calcium bismuth oxide Ca<sub>10</sub>Bi<sub>4</sub>O<sub>3</sub> (space group I4/mmm) by r2SCAN+rVV10 → density 5.21 g/cc, energy above the convex hull of competing phases 82 meV per atom, energy of cohesion 4.16 eV per atom, DOS at the Fermi level 0.38 per eV per atom
cadmium zinc indium selenide CdZnIn<sub>4</sub>Se<sub>8</sub> (space group F-43m) by r2SCAN+rVV10 → density 5.91 g/cc, energy of cohesion 3.22 eV per atom
Mg4HfSn4GeF30 (space group P1) by r2SCAN → density 4.12 g/cc, energy above the convex hull of competing phases 29 meV per atom, energy of cohesion 4.60 eV per atom
benitoite-type BaTiGe<sub>3</sub>O<sub>9</sub> by r2SCAN → density 4.40 g/cc, energy above the convex hull of competing phases 22 meV per atom, energy of cohesion 5.50 eV per atom
lanthanum ruthenium sulfide La<sub>5</sub>RuS<sub>4</sub> (space group I4/m) by r2SCAN → density 5.88 g/cc, energy of cohesion 5.74 eV per atom, DOS at the Fermi level 1.03 per eV per atom
Mg<sub>3</sub>HfO<sub>2</sub>(BO<sub>3</sub>)<sub>2</sub> (space group P2<sub>1</sub>/c) by r2SCAN+rVV10 → density 4.80 g/cc, energy above the convex hull of competing phases 9 meV per atom, energy of cohesion 6.51 eV per atom
ScFe2SiC (space group Cmcm) by r2SCAN → density 5.27 g/cc, energy above the convex hull of competing phases 7 meV per atom, energy of cohesion 5.55 eV per atom, DOS at the Fermi level 0.36 per eV per atom
hafnium aluminum carbide HfAl<sub>8</sub>C<sub>7</sub> (space group R-3m) by r2SCAN → density 4.29 g/cc, energy above the convex hull of competing phases 9 meV per atom, energy of cohesion 5.85 eV per atom
PbCu15Zn8AlSi7Te32 (space group P1) by HSEsol → density 5.80 g/cc
zinc sulfide Zn<sub>24</sub>S<sub>23</sub> (space group Cm), non-spin-polarized by r2SCAN → density 4.16 g/cc, energy of cohesion 3.12 eV per atom
Nb-In compound Nb<sub>5</sub>In (space group P4/mmm) by r2SCAN → density 8.62 g/cc, energy above the convex hull of competing phases 15 meV per atom, energy of cohesion 5.78 eV per atom, DOS at the Fermi level 0.74 per eV per atom
Mg<sub>3</sub>NiSbTe<sub>2</sub> (space group R3m) by r2SCAN+rVV10 → density 5.29 g/cc, energy above the convex hull of competing phases 74 meV per atom, energy of cohesion 3.29 eV per atom, DOS at the Fermi level 0.30 per eV per atom
Pt-Ga compound PtGa (space group Pnma) by r2SCAN → density 13.17 g/cc, energy above the convex hull of competing phases -72 meV per atom, energy of cohesion 4.97 eV per atom, DOS at the Fermi level 0.25 per eV per atom
Na<sub>2</sub>ZnSiSe<sub>4</sub> (space group I-42m) by r2SCAN → density 4.16 g/cc, energy above the convex hull of competing phases 38 meV per atom, energy of cohesion 3.24 eV per atom
Fe-Co-Cu compound Fe<sub>3</sub>CoCu<sub>2</sub> (space group Pmma) by r2SCAN → density 8.46 g/cc, energy above the convex hull of competing phases 64 meV per atom, energy of cohesion 4.44 eV per atom, DOS at the Fermi level 0.44 per eV per atom
Ga2Ge2SeS (space group R3m) by r2SCAN+rVV10 → density 4.74 g/cc, energy above the convex hull of competing phases 32 meV per atom, energy of cohesion 3.78 eV per atom
silver tetrachloropalladate (Ag<sub>2</sub>PdCl<sub>4</sub>) (space group Pbca) by r2SCAN+rVV10 → density 4.92 g/cc, energy above the convex hull of competing phases 6 meV per atom, energy of cohesion 2.97 eV per atom
Y-Cu compound YCu (space group Cmcm) by r2SCAN → density 5.88 g/cc, energy above the convex hull of competing phases 11 meV per atom, energy of cohesion 4.24 eV per atom, DOS at the Fermi level 0.83 per eV per atom
Rh4Pd2Pt (space group R-3m) by r2SCAN → density 13.61 g/cc, energy above the convex hull of competing phases 37 meV per atom, energy of cohesion 5.07 eV per atom, DOS at the Fermi level 1.56 per eV per atom
Ni15OsIr2Zn2 (space group R-3m) by r2SCAN → density 11.59 g/cc, energy above the convex hull of competing phases 37 meV per atom, energy of cohesion 4.77 eV per atom, DOS at the Fermi level 1.01 per eV per atom
CsGaPo2 (space group I4/mcm) by r2SCAN → density 6.35 g/cc, energy above the convex hull of competing phases 31 meV per atom, energy of cohesion 2.64 eV per atom
Tc-Fe-Pd compound TcFe<sub>2</sub>Pd<sub>5</sub> (space group I4/mmm) by r2SCAN → density 10.73 g/cc, energy above the convex hull of competing phases 159 meV per atom, energy of cohesion 4.50 eV per atom, DOS at the Fermi level 0.70 per eV per atom
lanthanum nickel germanide LaNi<sub>6</sub>Ge<sub>4</sub> (space group P-6m2) by r2SCAN → density 8.44 g/cc, energy above the convex hull of competing phases 42 meV per atom, energy of cohesion 4.74 eV per atom, DOS at the Fermi level 0.59 per eV per atom
titanium chromium boride TiCr<sub>2</sub>B<sub>4</sub> (space group Immm) by r2SCAN → density 5.42 g/cc, energy above the convex hull of competing phases 53 meV per atom, energy of cohesion 5.85 eV per atom, DOS at the Fermi level 0.49 per eV per atom